First-principles data

formula, system, method, remark, ground-state partial charge on Se from Bader analysis [e], "Se Bader charge (core-hole state, incl. hole charge) [e]", Bader electron gain ΔN of the adsorbate in response to core ionization (overestimates the transferred charge)
Ru(0001) slab with an ordered (2×2) overlayer of O adatoms in threefold hcp positions (¼ monolayer), "Se atom (bonded to 2 H, and to Ru of the surface) of intact adsorbed H2Se, adsorbate coverage of 0.99 per nm²", r2SCAN on r2SCAN+rVV10 geometries, "at best metastable, as a reacted form is lower", 0.25, 0.16, 0.66